Computed values

formula, space group, case, theory, remark, result
HfWTi2O8, "P-4m2, tetragonal", +2% biaxial strain in the (110) plane, CHGNet 0.3.0 (machine-learned potential), -, strain energy 3.513 meV per atom; mean in-plane stress (negative in compression) 2.185 GPa
ZnCr2O4, Fd-3m, +1.2% biaxial strain in the (001) plane, LDA+U, not the ground state; doubtful: it includes the strain energy of another functional's geometry, strain energy 3.336 meV per atom
LuTaO4, "P2/c, monoclinic", "+1.5% uniaxial strain along [100], other dimensions held", PBE, -, "strain energy 2.136 meV per atom; σ (uniaxial, tension positive) 4.001 GPa"
berlinite (AlPO4), "P3121, trigonal", +3% uniaxial strain along [11-20], CHGNet 0.3.0 (machine-learned potential), -, "strain energy 1.914 meV per atom; σ (uniaxial, tension positive) 1.591 GPa"
In6PAs5, "Pm, monoclinic", +1.5% shear strain between [001] and [100], GFN1-xTB (tight binding), -, strain energy 0.239 meV per atom; τ 0.191 GPa
Si2SnGe, P31m, -3% biaxial strain in the (0001) plane, PBEsol, -, strain energy 24.04 meV per atom; mean in-plane stress (negative in compression) -5.475 GPa
Bi2RuFeO6, "R3, rhombohedral", -1.5% biaxial strain in the (0001) plane, PET-OMat-S (machine-learned potential), -, strain energy 4.046 meV per atom; mean in-plane stress (negative in compression) -3.242 GPa
Pb6Sn2Se3Te5, "Amm2, orthorhombic", -1% biaxial strain in the (001) plane, PBEsol, -, strain energy 2.786 meV per atom; mean in-plane stress (negative in compression) -1.456 GPa